DFT results

orthorhombic lanthanum yttrium oxide by r2SCAN+rVV10 -> calculated max. energy gap near EF 4.983 eV, calculated energy of the lowest unoccupied state relative to the highest occupied state 4.983 eV
VIr3 [Pm-3m], Pd substituting for Ir, 1 in 24 by MACE-MPA-0 (machine-learned potential) -> energy of substitution 0.53 eV
LuScCF2 [C2/m] by HSE -> D_calc 6.751 g cm⁻³, average nearest-neighbor distance 2.250 Å, a-axis lattice constant 14.38 Å, unit-cell parameter b 3.412 Å, c 5.911 Å, lattice parameter β (conventional cell) 113.7 degrees
Sc4Ga2O [I4/mmm], (100) surface, 10.4 Å film by SOGGA (remark: doubtful: it includes the strain energy of another functional's geometry) -> specific surface energy 1.50 J m⁻²
NbV2Mo [P4/mmm, No. 123] by optB88-vdW -> DOS within ~0.2 eV of EF 1.290 states/eV per atom, ⟨vF⟩ 3.953 10⁵ m/s
Na2MgSnSe4 [I-4, No. 82], (100) facet, 10.3 Å thick by GGA-PBEsol -> IP 5.84 eV
Pt3Ag2, film with its surfaces parallel to the (0001) planes, around 12 angstroms thick, outermost platinum swapped out for nickel by PBEsol+SOC -> workfunction 5.04 eV
TiAu2Zn2 [Cmcm, No. 63], (001) facet, 8.6 Å thick by BEEF-vdW -> calculated bandgap 0.00 eV
HfB [Cmcm] by GGA-PBEsol -> DOS within ~0.2 eV of EF 0.556 states/eV per atom, ⟨vF⟩ 4.127 10⁵ m/s
Zr6FeCo5 [Cmmm, No. 65], (010) facet, 20.0 Å thick by HISS -> DOS within ~0.2 eV of EF 0.376 states/eV per atom, spin polarization near EF 26.46 %, largest single-site spin moment (m_max) 2.226 μB
V5Mo2 [C2/m, No. 12], (100) facet, 13.4 Å thick by DFT-LDA (remark: doubtful: it includes the strain energy of another functional's geometry) -> specific surface energy 3.32 J m⁻²
YPt6B2 [P6/mmm, No. 191] by r²SCAN -> DOS within ~0.4 eV of EF 0.291 states/eV per atom
scandium(III) sulfide (Sc2S3) [P-3m1, No. 164], two-dimensional crystal, 1 ML by HSE06+D3 -> energy of cleavage 0.22 J m⁻²
HfTaGaC [P-3m1, No. 164], (11-20) facet, 7.9 Å thick by r2SCAN+SOC -> DOS within ~0.2 eV of EF 0.480 states/eV per atom
MgTl2CoF6 [Fm-3m, No. 225] by GGA-PBEsol -> DOS within ~0.4 eV of EF 0.420 states/eV per atom, spin polarization near EF -100 %, largest single-site spin moment (m_max) 2.631 μB
RhTaO4 [P2/c, No. 13], (001) facet, 5.1 Å thick by HSE -> average nearest-neighbor distance 1.875 Å, film thickness measured between the outermost atomic centers 4.152 Å, shortest interatomic distance 1.823 Å
ordered MoSe0.5Te1.5 [Cm, No. 8] by rVV10 -> wavenumber of the lowest-lying optical phonon at the Brillouin zone centre (negative if imaginary) 22.27 cm^-1
rock-salt GaTe [Fm-3m], (001) surface, 17.4 Å film by SCAN (remark: doubtful: it includes the strain energy of another functional's geometry) -> specific surface energy 0.23 J m⁻²
ZrNbTe4 [C2/m, No. 12] by DFT-LDA -> calculated bandgap 0.00 eV
BaGdO3 [R-3c], (10-10) surface, 5.3 Å film by GGA-PBEsol -> largest single-site spin moment (m_max) 6.521 μB
W3Mo [I4/mmm], neutral Mo vacancy, 32-atom cell, W-rich by GGA-PBEsol -> defect formation enthalpy ΔHf 3.54 eV
sodium gallate (NaGaO2) [I-42d, No. 122], (110) facet, 3.7 Å thick by SCAN -> E_vac − E_CBM 2.11 eV
Ta2NbCoWMo4 [Cm, No. 8] by EV93 -> calculated bandgap 0.00 eV
NbCu2 [I4/mmm], (101) surface, 10.5 Å film by HSE12s -> workfunction 4.32 eV